crystal  system  functional  remark  result
amorphous InGaZnO4  O atom (bonded to 2 In and 2 Zn; 3.74 Å from the defect) at an O vacancy with one H 2.2 Å away (charge -1; as H on metal; the missing O was bonded to 1 Ga and 2 Zn; the metals nearest to the vacant site are Zn at 1.6 Å, Ga at 1.7 Å, Zn at 1.7 Å, Zn at 2.7 Å and Zn at 3.3 Å)  HSE06 on r2SCAN geometries  such values missed their lab check; a learned potential made the glass; it may ionize in a larger cell; metals trap two of the electrons, and in HSE06 such forms are almost never as stable as charge +1  ¹⁷O quadrupole coupling C_Q (eQV_zz/h) -3.23 MHz
amorphous In-Zn-O with In:Zn = 5:1  O atom (bonded to 3 In at 2.06 to 2.17 Å), defect-free, quenched sample 5  LAK on r2SCAN geometries  such values missed their lab check; a learned potential made the glass  ¹⁷O quadrupole coupling C_Q (eQV_zz/h) 5.01 MHz
amorphous Ga-Zn-O with Ga:Zn = 5:1  O atom (bonded to 3 Ga; 2.84 Å from the defect) at interstitial H (charge -1; as a hydroxyl; nearest metals Ga at 2.5 Å, Ga at 2.8 Å, Ga at 2.8 Å, Ga at 2.8 Å and Zn at 3.2 Å)  HSE06 on r2SCAN geometries  such values missed their lab check; a learned potential made the glass; metals trap two of the electrons  ¹⁷O quadrupole coupling C_Q (eQV_zz/h) 5.73 MHz
a-In–Ga–Zn–O with cation ratio In:Ga:Zn = 1:4:1  O atom (bonded to 2 Ga and 1 Zn; to 2 Ga and 2 Zn without the defect; 2.71 Å from the defect) at an O vacancy holding two H (charge 0; as two H on metals; the missing O was bonded to 1 In, 1 Ga and 2 Zn; nearest metals Zn at 1.9 Å, Zn at 2.0 Å, In at 2.2 Å, Ga at 2.3 Å and Ga at 3.6 Å)  HSE06 on r2SCAN geometries  such values missed their lab check; a learned potential made the glass; includes a lasting rearrangement of the glass  ¹⁷O quadrupole coupling C_Q (eQV_zz/h) 5.24 MHz
amorphous In-Ga-Zn oxide (In:Ga:Zn = 2:3:1)  O atom (bonded to 1 In and 2 Ga at 1.83 to 2.09 Å), defect-free, quenched sample 5  LAK on r2SCAN geometries  such values missed their lab check; a learned potential made the glass  ¹⁷O quadrupole coupling C_Q (eQV_zz/h) 4.45 MHz
a-In–Ga–Zn–O with cation ratio In:Ga:Zn = 2:1:1  O atom (neighbours In at 2.05 Å (which has 5 O), In at 2.09 Å (6 O), In at 2.29 Å (4 O); 2.26 Å from the defect) at an O vacancy with one H 3.4 Å away (charge -1; as H on metal; the missing O was bonded to 3 In and 1 Zn; the metals nearest to the vacant site are Ga at 1.6 Å, In at 1.7 Å, In at 2.4 Å, Zn at 3.0 Å and In at 3.6 Å)  LAK on r2SCAN geometries  such values missed their lab check; a learned potential made the glass; metals trap two of the electrons, and in HSE06 such forms are almost never as stable as charge +1  ¹⁷O quadrupole coupling C_Q (eQV_zz/h) 5.12 MHz; electric-field-gradient (EFG) asymmetry η 0.62
a-In–Ga–Zn–O with cation ratio In:Ga:Zn = 10:1:1  O atom (bonded to 2 In and 1 Ga; 2.69 Å from the defect) at an O vacancy holding two H (charge 0; as two H on metals; the missing O was bonded to 3 In and 1 Ga; nearest metals Ga at 1.8 Å, In at 2.3 Å, In at 2.4 Å, In at 2.5 Å and In at 3.6 Å)  r²SCAN  such values missed their lab check; a learned potential made the glass; includes a lasting rearrangement of the glass  ¹⁷O quadrupole coupling C_Q (eQV_zz/h) 3.65 MHz; electric-field-gradient (EFG) asymmetry η 0.37
amorphous In-Ga-O with In:Ga = 1:5  O atom (bonded to 3 Ga; 3.05 Å from the defect) at an O vacancy holding one H (charge +1; as H on metal; the missing O was bonded to 4 Ga; nearest metals Ga at 1.9 Å, Ga at 2.2 Å, Ga at 2.3 Å, Ga at 2.5 Å and Ga at 3.3 Å)  LAK on r2SCAN geometries  such values missed their lab check; a learned potential made the glass; the sign means little, as η is near 1  ¹⁷O quadrupole coupling C_Q (eQV_zz/h) -4.79 MHz